Computed values

bare RuAl(110) surface, surface Ru atom (bonded to 6 Al and 4 Ru, and to W and Cl of the adsorbate; 0.2 Å above the adsorbate-free surface's top heavy atom; one of 2 alike) beside reacted WCl6 (split into Cl4W (on Al and Ru) and 2 × Cl (on Al and Ru)), coverage 1.00 per nm²; r2SCAN+rVV10 (remark: other products may be lower); length of the shortest ruthenium–aluminum bond 2.61 angstrom; Ru-Al bond length (max) 2.72 angstrom; d<sub>min</sub>(Ru–Ru) 2.78 angstrom; longest Ru–Ru bond 3.09 angstrom; d(Ru–W_ads) 2.40 angstrom; d(Ru–Cl_ads) 2.52 angstrom